compound  symmetry  case  method  theoretical band gap [eV]
BiNa$_2$SbO$_4$  C2, No. 5  (100) surface plane, 8.8-Å-thick slab  PBE  1.81